With LDA, we obtain for the (11-20) surface of ZnAlAsS (R3m) (3.9 Å film) an electron affinity of 3.23 eV. With PBEsol+D3(BJ), we obtain for a two-dimensional crystal of NaCN4H3O (Pmma) (2 ML) an electron affinity of 1.88 eV. With LDA, we obtain for the (10-10) Pb3MgS2Se2 surface (R-3m) (5.9 Å thick film) an electron affinity of 4.29 eV. With HSE06, we obtain for the (1 1 0) BiNiO4 surface (I41md) (9.5 Å thick film) an electron affinity of 6.49 eV. With GAM, we obtain for the (1 0 0) Cu2CsCl2I surface (P21/m) (7.1 Å thick film) an electron affinity of 2.22 eV. Calculations on a two-dimensional crystal of TaTe4I (P-1) (2 ML) with LDA yield an electron affinity of 4.75 eV. With r2SCAN, we obtain for the (0 0 1) AuCsTe surface (Pmma) (7.3 Å thick film) an electron affinity of 1.93 eV. With r2SCAN+rVV10, we obtain for the (1 0 0) MgCaGe surface (Pnma) (14.8 Å thick film) an electron affinity of 1.84 eV. With PBEsol, we obtain for the (100) surface of CaPb4S5 (Immm) (8.3 Å film) an electron affinity of 3.01 eV. With SOGGA, we obtain for a two-dimensional crystal of HMnCl3 (P-1) (2 ML) (remark: not the ground state) an electron affinity of 4.22 eV. Calculations on the (0 1 0) ZnHgBe2S4 surface (Cm) (5.5 Å thick film) with HSE06 yield an electron affinity of 3.44 eV. Calculations on the (1 0 0) Al2BaS4 surface (I422) (7.7 Å thick film) with HSE06 yield an electron affinity of 2.52 eV. Calculations on a two-dimensional crystal of PtLi2Br6 (P-31m) (3 ML) with rVV10 yield an electron affinity of 5.44 eV. With HSE06, we obtain for a (110) film of Yb2Si2O7 (about 11 Å thick, with S for the outermost O) (remark: 4f levels left out) an electron affinity of 2.45 eV. Calculations on the (0 1 0) AlSc2Y3N6 surface (C2/m) (14.7 Å thick film) with PBEsol yield an electron affinity of 2.70 eV. Calculations on a two-dimensional crystal of Sn4GeSSe9 (Cm) (1 layer thick) with optPBE-vdW (remark: doubtful) yield an electron affinity of 5.55 eV.